DFT results

When Mg3S2Te in No. 186 is calculated with GGA-PBEsol, the computed band gap is 1.4 eV.
We ran r²SCAN+D3(BJ) on C4H6AuF6N2P in No. 205 (under uniaxial strain of -1% in the [110] direction) (remark: doubtful) and found that its direction-averaged hole mass mh (harmonic mean) is 4.466 m_e.
When LaCO in C2/m is calculated with MACE-MPA-0 (machine-learned potential), the atomic volume is 18 A^3/atom.
When MgZn3Se2Te2 in Cmmm is calculated with MACE-MPA-0 (machine-learned potential), the lowest optical-branch frequency at the BZ center (negative for an imaginary mode) is -81.60 cm-1.